Computed values

Task: estimate the PET-OMat-S (machine-learned potential) result for NaAlSi (P4/nmm) (+0.5% biaxial strain in the (110) plane).
Answer: wavenumber of the lowest-lying optical phonon at the Brillouin zone centre (negative if imaginary) 111.3 1/cm

Task: estimate the GGA-PBEsol result for Bi3Sb2Te5 (R-3m) (-1% uniaxial strain along [0001]).
Answer: lattice parameter a 4.748 angstrom, cell parameter along the c axis 47.52 angstrom, ρ_calc 8.101 g/cm3, average nearest-neighbor distance ⟨dNN⟩ 3.156 angstrom, shortest Te–X distance (X in the first shell) 3.122 angstrom and maximum distance from Te to its first-shell neighbors 3.204 angstrom

Q: What does HSE06@PBE give for AgLiTaNbO6 (R3)?
A: The computed direct band gap is 3.979 eV.

Q: What does LDA give for Ni3Ag3Sn2 (Pm) (+2% biaxial strain in the (001) plane)?
A: The cell volume per atom is 15.2 Å³/atom.

Task: estimate the GGA-PBEsol result for ScTaSbP (P63mc).
Answer: ρ_calc 8.165 g/cm3 and average nearest-neighbor distance ⟨dNN⟩ 2.580 angstrom

Task: estimate the HSE06 result for MgSnSe2 (P4/mmm).
Answer: computed Eg 0.00 eV

Q: What does r2SCAN+rVV10 give for Ag7In3 (P3m1)?
A: The D(E) averaged from about 0.2 eV below to about 0.2 eV above EF is 0.317 states/eV per atom.

Q: What does GGA-PBEsol give for TaPd3 (Pm-3m) (remark: without LO-TO splitting)?
A: The highest phonon wavenumber at q = 0 (without LO–TO splitting) is 205 1/cm.